First-principles data

compound, symmetry, theory, result
PbGe, "Pmma, orthorhombic", r2SCAN+SOC, density of electronic states g(E) within roughly 0.2 eV on either side of the Fermi level 0.269 states/eV per atom; mean Fermi velocity ⟨vF⟩ 5.764 10⁵ m/s
CaCo2SiPb, "I4mm, tetragonal", DFT-LDA, density of electronic states g(E) within roughly 0.2 eV on either side of the Fermi level 0.443 states/eV per atom